Simulation summary

When Ta (Im-3m) (+1% biaxial strain in the (001) plane) is calculated with DFT (PBEsol), the volumetric mass density is 16.88 g/cm3, the mean nearest-neighbor separation is 2.849 Å, the smallest first-neighbour distance of tantalum is 2.849 Å, the maximum first-shell bond length around tantalum is 2.849 Å and the strain perpendicular to the (001) plane is -1.116 %. In experiments on unstrained Ta (Im-3m), the density is 16.6 g/cm³ (bulk).